Ti4Co7Ge6 (Im-3m) was studied in r2SCAN, where its n(Ge 4p) per atom summed over filled states equals 3.1 and its mean energy of the filled germanium 4p states measured from the Fermi level equals -4.17 eV.
Within r2SCAN+rVV10 shifted to the HSE06 gap, YGaS3 (Ama2) is found to have a real part of the refractive index for E ∥ a at 589 nm of 2.42, an index of refraction for b-polarized light (589 nm) of 2.31 and a RI at 589 nm (along c) of 2.44.
HfSeS (C2/m) was studied in r2SCAN+rVV10 shifted to the HSE06 gap, where its index of refraction for 589 nm light polarized perpendicular to the bc-plane equals 2.87, its index of refraction for b-polarized light (589 nm) equals 3.68 and its RI at 589 nm (along c) equals 3.71.
SrPdTe (P6_3/mmc) was studied in r2SCAN+rVV10, where its cell volume per atom equals 26.1 Å3/atom.
Within r2SCAN, HfF4 (P4_2/m) is found to have a mean Bader charge on hafnium atoms of 2.97 e and a mean Bader charge on fluorine atoms of -0.74 e.
Within r2SCAN+U, CuPtCrO6 (C2/c) is found to have an enthalpy of formation of -0.97 eV per atom.
MgZrO3 (Pnma) was studied in r2SCAN, where its effective hole mass parallel to a equals 0.84 m0, its hole effective mass along b equals 1.1 m0 and its c-axis hole effective mass equals 2.4 m0.
Within r2SCAN, Sr2Pt3GaAl4 (P-4m2) is found to have a mean Bader atomic volume of strontium of 17.9 Å^3, a mean Bader atomic volume of platinum of 34.9 Å^3, a mean Bader atomic volume of gallium of 23.4 Å^3 and a mean Bader atomic volume of aluminum of 8.9 Å^3.
Within r2SCAN+rVV10, BaCa2Bi2 (P-3m1) is found to have an in-plane (ab) hole effective mass of 2.1 m0 and a c-axis hole effective mass of 0.33 m0.
Within r2SCAN, Ta2Co3Rh3 (Pmmm) is found to have a mean interband ε″ (800–2500 nm) of 24.
Within r2SCAN, La2Au2Zn3 (C2/m) is found to have a cell volume per atom of 21.9 Å3/atom.
PSe (P2_1/c) was studied in r2SCAN, where its r²SCAN energy gap without spin-orbit interaction equals 2.33 eV.
Within r2SCAN+rVV10, RhSCl (P3m1) is found to have a ΔE(VB1–VB2) of 0.91 eV.
Within r2SCAN, Ca3Ga4Si2 (C2/m) is found to have an unscreened free-carrier plasma energy ħω_p of 2.85 eV, a minimum unscreened ħω_p over polarizations of 2.31 eV, a lowest volume plasmon energy Ep of 13.39 eV, a solar absorptivity of the opaque material of 48 %, a visible transmittance T_vis at a film thickness of 10 nm of 25 % and a width of the hyperbolic region of 0.00 eV.
Sc2NiAg (P4/mmm) was studied in r2SCAN, where its n(Sc 3d) per atom summed over filled states equals 1.9, its mean energy of the filled scandium 3d states measured from the Fermi level equals -1.94 eV, its n(Ni 3d) per atom summed over filled states equals 8.9, its mean energy of the filled nickel 3d states measured from the Fermi level equals -2.13 eV, its n(Ag 4d) per atom summed over filled states equals 9.7 and its mean energy of the filled silver 4d states measured from the Fermi level equals -5.37 eV.
Hf5Ti5Ge6 (Amm2) was studied in r2SCAN, where its ρ × λ (worst axis) equals 32.1 ×10⁻¹⁶ Ω m².